Q: What does HSE06 give for YAu2Al3 (P6/mmm, #191)?
A: The computed band gap is 0.00 eV.

Q: What does HSE06 give for cubic perovskite CaZrO3?
A: The computed band gap is 4.90 eV.